DFT results

compound; case; functional; remark; formation energy relative to CH4(g) and H2(g) [eV]; shift in adsorption energy vs. the clean surface (positive if weaker) [eV]
C2H5 adsorbed on Rh(111) precovered with 5.0 I per nm²; 1.01 nm² cell; RPBE//rev-vdW-DF2; the same calculation in rev-vdW-DF2 missed its lab check on clean surfaces; 2.56; 0.82